First-principles data

r²SCAN with a full core hole gives an O atom (of a hydroxyl; neighbours In at 2.03 Å (which has 4 O), In at 2.17 Å (6 O); H at 0.969 Å; 0.97 Å from the defect) at interstitial H (charge +1; as a hydroxyl; nearest metals In at 2.4 Å, In at 2.4 Å, In at 3.0 Å, Ga at 3.1 Å and Ga at 3.1 Å) in amorphous In-Ga-O with In:Ga = 2:1 (smeared by 1 eV, energy axis anchored to the peak position measured for ZnO) (remark: not checked against measurements; a learned potential made the glass) an O K-edge XAS peak cross-section (1st of 3 peaks) of 1.56 Mb, an O K-edge XANES peak height (absolute cross section, 2nd of 3 peaks) of 0.89 Mb and an O K-edge XAS peak height (absolute cross section, 3rd of 3 peaks) of 0.56 Mb.
r²SCAN with a full core hole predicts that an O atom (neighbours Zn at 1.96 Å (which has 4 O), In at 2.10 Å (6 O), Zn at 2.14 Å (4 O), In at 2.20 Å (5 O)) in a-InGaZnO4 (cooling rate 3 K/ps) (quenched, defect-free, sample ID 6, 1 eV broadening applied, energy calibrant: measured ZnO peak) (remark: not checked against measurements; a learned potential made the glass) has an O K-edge XAS peak cross-section (1st of 3 peaks) of 0.93 Mb, an O K-edge XANES peak height (absolute cross section, 2nd of 3 peaks) of 0.98 Mb and an O K-edge XAS peak height (absolute cross section, 3rd of 3 peaks) of 0.33 Mb.